[rev-vdW-DF2] H2* dissociation to 2 H* on acac/Rh(211) at 2.2 acac/nm², 1.78 nm² cell, acac: acetylacetonate (remark: this method missed its lab check on clean surfaces' barriers; the clean surface's cell may differ in width): energy of the transition state less that on the clean surface, both relative to the gas = 0.39 eV